Formula; Space group; Case; measured; Theory; Vacuum work function [eV]
hexagonal Mn5Si3; P6_3/mcm, No. 193; (10-10) facet; -; DFT (r2SCAN); 4.73
HfCuSi2; P4/nmm, No. 129; (102) facet; -; DFT-PBEsol; 4.48
Cu3Zn2S5; R3m, No. 160; (11-20) facet; -; DFT (r2SCAN); 6.00
CaBeSi; P6_3/mmc, No. 194; (10-10) facet; -; DFT (r2SCAN); 3.53
MnFe2Co; F-43m; (110) surface; -; DFT (r2SCAN); 4.65
LiMg4HgSi; P4/mmm, No. 123; (112) facet; -; DFT (r2SCAN); 3.92
MgAl3; P4/mmm; (101) surface; -; DFT (r2SCAN); 3.97
TaOsP; Pnma; (112) surface; -; DFT (r2SCAN); 4.54
SrLa2Si2S2; R-3m, No. 166; (10-17) facet; -; DFT (r2SCAN); 2.63
Po2Te3; C2/m, No. 12; (100) facet; -; r²SCAN+rVV10; 4.80
epsilon1-Cu3Ge; -; (201) facet; Cu3Ge (ε1, orthorhombic, Pmmn): work function = 4.47 eV (film, epitaxial on c-plane sapphire, average, calibrated against HOPG, KPFM); DFT (r2SCAN); 4.59
Fe2Co; I4/mmm, No. 139; (001) facet; -; DFT (r2SCAN); 3.85
Ta2C; R-3m, No. 166; (10-14) facet; -; r²SCAN+D4; 4.09
PaOs3B; Pm-3m, No. 221; (111) facet; -; r²SCAN+rVV10; 4.82
ScZrN2; R-3m, No. 166; (10-14) facet; -; DFT (r2SCAN); 2.05
Sr3Pd2Cu4As6; I-4m2, No. 119; (116) facet; -; DFT (r2SCAN); 3.81